DFT results

PET-MAD-S 1.6 (machine-learned potential) predicts that sodium niobium sulfide (Na2Nb3S6) (space group R32) (+1% [0001] uniaxial strain) has an E_strain of 0.584 meV/atom and a uniaxial stress (tension positive) of 0.941 GPa. MACE-MPA-0 (machine-learned potential) gives 4H-SiC (space group P63mc) ((11-20)-plane biaxial strain: +2%) an E_strain of 13.34 meV/atom and a mean biaxial stress (tension positive) of 9.864 GPa. PBE gives ordered Cd0.2Zn0.8Se (space group I-4m2) (uniaxially strained by -3% along [001], zero transverse strain) an E_strain of 5.814 meV/atom and a uniaxial stress (tension positive) of -2.360 GPa. PBEsol gives HfSi2N4 (space group R3m) (biaxially strained by -3% in the (11-20) plane, cell otherwise fixed) (remark: doubtful) an E_strain of 28.23 meV/atom. r²SCAN predicts that barium aluminum tantalum oxide (Ba2AlTaO6) (space group P4/mmm) (sheared by +3.6% between the [100] and [001] axes) has an E_strain of 6.941 meV/atom and a σ_shear of 4.801 GPa. PET-MAD-S 1.6 (machine-learned potential) gives V2NbTa2C5 (space group Cm) (+3.6% shear strain between [100] and [010]) an E_strain of 9.139 meV/atom and a σ_shear of 7.912 GPa. PBE gives alpha-AlPO4 (biaxially strained by -2.4% in the (11-20) plane, cell otherwise fixed) an E_strain of 4.477 meV/atom and a mean biaxial stress (tension positive) of -2.145 GPa. rigid-ion Morse (force field) gives ZrGeO4 (space group R-3m) (sheared by +1.2% between the [1-100] and [0001] axes) an E_strain of 0.155 meV/atom and a σ_shear of 0.156 GPa. PET-OMat-S (machine-learned potential) predicts that Sn3SiC4 (space group P-43m) (+2.4% biaxial strain in the (001) plane, other dimensions held) has an E_strain of 16.50 meV/atom and a mean biaxial stress (tension positive) of 7.081 GPa. PET-OMat-S (machine-learned potential) predicts that hexagonal Mg2Ni (space group P6222) (-1% [0001] uniaxial strain) has an E_strain of 0.604 meV/atom and a uniaxial stress (tension positive) of -1.112 GPa. PET-OMat-S (machine-learned potential) gives lead hafnium titanium oxide (Pb2HfTiO6) (space group I4/m) ((001)-plane biaxial strain: -0.75%) an E_strain of 1.294 meV/atom and a mean biaxial stress (tension positive) of -2.097 GPa. MACE-MPA-0 (machine-learned potential) gives InGaAsSb (space group R3m) ((0001)-plane biaxial strain: +1.2%) an E_strain of 2.453 meV/atom and a mean biaxial stress (tension positive) of 1.086 GPa. PET-OMAD-S+D3(BJ) (machine-learned potential) gives clinocervantite (SbO2) (uniaxially strained by +3% along [100], zero transverse strain) an E_strain of 8.279 meV/atom and a uniaxial stress (tension positive) of 6.891 GPa. MACE-MPA-0 (machine-learned potential) gives palladium nickel germanide (PdNiGe2) (space group Pmn21) ((010)-plane biaxial strain: -1.6%) an E_strain of 3.367 meV/atom and a mean biaxial stress (tension positive) of -2.260 GPa. PBEsol predicts that NaCl-type LiH ((001)-plane biaxial strain: +2%) has an E_strain of 1.335 meV/atom and a mean biaxial stress (tension positive) of 1.804 GPa. PBE predicts that rutile TiO2 (space group P42/mnm) (+2% [001] uniaxial strain) has an E_strain of 4.557 meV/atom and a uniaxial stress (tension positive) of 6.893 GPa.